Task: estimate the r2SCAN+D3(BJ)-ATM result for chalcostibite CuS2Sb in Pnma (-2.4% (001) biaxial strain, out-of-plane dimension fixed).
Answer: strain energy per atom 11.07 meV atom⁻¹ and avg. in-plane stress (+ = tension) -3.804 GPa

Task: estimate the DFT (r2SCAN) result for FeNbSb in F-43m ((001) biaxial strain, ε = -3%).
Answer: strain energy per atom 40.87 meV atom⁻¹ and avg. in-plane stress (+ = tension) -12.97 GPa

Task: estimate the DFT (PBEsol) result for rhombohedral BaO3Ti in R3m (uniaxially strained by -0.8% along [1-100]).
Answer: strain energy per atom 0.552 meV atom⁻¹ and uniaxial stress (+ tensile, − compressive) -1.587 GPa

Q: What does rev-vdW-DF2 give for wurtzite InAs in P63mc (-1.6% uniaxial strain along [0001])?
A: The strain energy per atom is 2.082 meV atom⁻¹ and the uniaxial stress (+ tensile, − compressive) is -1.391 GPa.

Q: What does r2SCAN+rVV10 give for Br2Cl4Rb2Ti in I4/mmm ((001) biaxial strain, ε = +1.6%)?
A: The strain energy per atom is 1.003 meV atom⁻¹ and the avg. in-plane stress (+ = tension) is 0.344 GPa.

Q: What does DFT (PBEsol) give for Al3AsP2 in Imm2 ((100) biaxial strain, ε = +0.5%)?
A: The strain energy per atom is 0.534 meV atom⁻¹ and the avg. in-plane stress (+ = tension) is 0.823 GPa.

Q: What does PET-OMat-S+D3(BJ) (machine-learned potential) give for Li4CuNBrCl in Imm2 (+1% biaxial strain in the (010) plane, other dimensions held)?
A: The strain energy per atom is 1.411 meV atom⁻¹ and the avg. in-plane stress (+ = tension) is 1.377 GPa.

Q: What does MS2 give for Ge2Si in P-3m1 (+1.5% (0001) biaxial strain, out-of-plane dimension fixed)?
A: The strain energy per atom is 6.117 meV atom⁻¹ and the avg. in-plane stress (+ = tension) is 3.022 GPa.

Task: estimate the DFT (PBEsol) result for chalcopyrite BCuSe2 ((100) biaxial strain, ε = -4.5%).
Answer: strain energy per atom 32.49 meV atom⁻¹ and avg. in-plane stress (+ = tension) -7.152 GPa

Q: What does DFT (PBEsol) give for B3P2Sb in P3m1 (+1.5% biaxial strain in the (0001) plane)?
A: The strain energy per atom is 6.531 meV atom⁻¹ and the avg. in-plane stress (+ = tension) is 5.031 GPa.

Q: What does AM05 give for rock salt GaN ((110) biaxial strain, ε = +4.5%)?
A: The strain energy per atom is 56.46 meV atom⁻¹ and the avg. in-plane stress (+ = tension) is 19.87 GPa.

Q: What does PBEsol+D3(BJ) give for Cu2Bi2O2SSe in P4mm (+1.2% uniaxial strain along [001])?
A: The strain energy per atom is 0.450 meV atom⁻¹ and the uniaxial stress (+ tensile, − compressive) is 0.855 GPa.

Task: estimate the DFT (r2SCAN) result for scheelite-type BaMoO4 in I41/a (+1.5% biaxial strain in the (001) plane).
Answer: strain energy per atom 2.397 meV atom⁻¹ and avg. in-plane stress (+ = tension) 1.495 GPa

Q: What does PET-MAD-S 1.6+D3(BJ) (machine-learned potential) give for BiSb2ScSe2Te4 in Pm ((010) biaxial strain, ε = +1%)?
A: The strain energy per atom is 0.995 meV atom⁻¹ and the avg. in-plane stress (+ = tension) is 0.497 GPa.

Task: estimate the PET-OMat-S (machine-learned potential) result for GeSi8C in R3m (+1.5% biaxial strain in the (10-10) plane, other dimensions held).
Answer: strain energy per atom 5.742 meV atom⁻¹ and avg. in-plane stress (+ = tension) 3.193 GPa

Q: What does MACE-MPA-0 (machine-learned potential) give for Zn2SSe in I-42d (+0.5% biaxial strain in the (110) plane)?
A: The strain energy per atom is 0.413 meV atom⁻¹ and the avg. in-plane stress (+ = tension) is 0.600 GPa.